| Compound | Space group | Case | Theory | Remark | Result |
|---|---|---|---|---|---|
| substitutional C on the Cl site in freestanding BiOCl monolayer | - | - | DFT-HSE06 | one charge is never the lowest in HSE06 (negative U); such values missed their lab check | transition level ε(-/2-) measured from the VBM 2.50 eV; transition level ε(-/2-) measured down from the CBM 1.26 eV; charge-state transition energy E(-1/-2) on the absolute vacuum scale -5.67 eV |
| O interstitial in amorphous In-Zn-O (In:Zn = 2:1) | - | peroxo site (q = 0 geometry), O(1)–In 2.11/2.23 Å, O(2)–Zn 1.97 Å, O(2)–In 2.20 Å | DFT-HSE06 | a learned potential made the glass; not checked against measurements, and a related check on crystals missed; one site in one model | transition level ε(0/2-) measured from the VBM 1.62 eV |
| B-Ta₂O₅ | - | Ti in an interstitial position (Tiᵢ) | DD-RSH-CAM | a lower state may be missing; less sure for a partly filled d or f shell; a charge may not be stable; this method missed its lab check | transition level ε(3+/2+) measured from the VBM 4.83 eV; transition level ε(3+/2+) measured down from the CBM 0.83 eV; transition level ε(2+/+) measured from the VBM 4.97 eV; transition level ε(2+/+) measured down from the CBM 0.68 eV; transition level ε(+/0) measured from the VBM 5.12 eV; transition level ε(+/0) measured down from the CBM 0.54 eV |
| Si | - | As-C pair (As_Si–C_Si), lowest-energy structure taken separately for each charge | DFT-HSE06 | the pair may not be bound | transition level ε(0/-) measured from the VBM 0.89 eV; linear pressure coefficient of ε(0/-1) − E_VBM -2 meV/GPa; pressure coefficient of the (0/-1) transition level relative to the conduction band, as depth below the CBM -16 meV/GPa |
| ZnTe | - | Si on the Te site (Si_Te) | DD-RSH-CAM | spin-orbit coupling matters here, and is left out | transition level ε(0/-) measured from the VBM 0.70 eV; transition level ε(0/-) measured down from the CBM 2.10 eV; transition level ε(-/2-) measured from the VBM 1.40 eV; transition level ε(-/2-) measured down from the CBM 1.41 eV |
| zinc blende SiGe | - | B-vacancy pair (B_Ge–V_Si), ordered alloy, lowest-energy configuration for each charge state | DFT-r2SCAN | the spin is unsure; not checked against measurements | transition level ε(0/-) measured from the VBM 0.26 eV; linear pressure coefficient of ε(0/-1) − E_VBM -5 meV/GPa; pressure coefficient of the (0/-1) transition level relative to the conduction band, as depth below the CBM -13 meV/GPa |
| Y_Hf point defect in suspended monolayer 1T-HfS₂ | - | - | dielectric-dependent range-separated hybrid r²SCAN | a shallow level, mostly set by the cell's size; depends on the cell's size; such values missed their lab check | transition level ε(0/-) measured from the VBM 0.67 eV; transition level ε(0/-) measured down from the CBM 2.39 eV; charge-state transition energy E(0/-1) on the absolute vacuum scale -6.83 eV |
| V_Sn in free-standing monolayer 1T-SnSe₂ | - | - | r²SCAN+rVV10 + SOC | the same atoms are lower as another defect; such values missed their lab check | transition level ε(2+/+) measured from the VBM 0.22 eV; transition level ε(2+/+) measured down from the CBM 0.85 eV; charge-state transition energy E(+2/+1) on the absolute vacuum scale -6.07 eV; transition level ε(+/0) measured from the VBM 0.10 eV; transition level ε(+/0) measured down from the CBM 0.98 eV; charge-state transition energy E(+1/0) on the absolute vacuum scale -6.20 eV |
| zinc blende ZnS | No. 216 | N on the S site (N_S), lowest-energy structure taken separately for each charge | DFT-r2SCAN | one charge would lose its carrier to a band; not checked against measurements | transition level ε(0/-) measured from the VBM -0.16 eV; linear pressure coefficient of ε(0/-1) − E_VBM -57 meV/GPa; pressure coefficient of the (0/-1) transition level relative to the conduction band, as depth below the CBM 115 meV/GPa |
| Mo_W–H_ad complex in free-standing monolayer 2H-WSe₂ | - | - | dielectric-dependent range-separated hybrid r²SCAN | the same atoms are lower as another defect; such values missed their lab check | transition level ε(+/0) measured from the VBM 1.00 eV; transition level ε(+/0) measured down from the CBM 1.57 eV; charge-state transition energy E(+1/0) on the absolute vacuum scale -4.76 eV; transition level ε(0/-) measured from the VBM 1.97 eV; transition level ε(0/-) measured down from the CBM 0.60 eV; charge-state transition energy E(0/-1) on the absolute vacuum scale -3.79 eV |
| hexagonal La2O3 | P-3m1 | Zr on La's site, net spin 1 μB at charge 0 and 0 μB at charge -1 | DFT-HSE06 | - | transition level ε(0/-) measured from the VBM 4.76 eV; transition level ε(0/-) measured down from the CBM 0.48 eV |
| 2H-WS₂ | - | B in an interstitial position (Bᵢ) | DD-RSH-CAM | a lower state may be missing; a charge may not be stable; this method missed its lab check | transition level ε(+/0) measured from the VBM 0.38 eV; transition level ε(+/0) measured down from the CBM 1.24 eV; transition level ε(0/-) measured from the VBM 0.55 eV; transition level ε(0/-) measured down from the CBM 1.07 eV |